First-principles data

(110) twist boundary (Σ = 3) of molybdenum with S occupying the spacious Mo site by r²SCAN → segregation energy per defect -0.99 eV, boundary energy -0.0600 J/m², excess volume 0.660 Å
a Σ9(114) grain boundary in Cu, second form, with S in hole 2 by PET-MAD (a learned potential, grain ang: 16, relaxed ang: 11) → segregation energy per defect 0.17 eV, excess volume 0.724 Å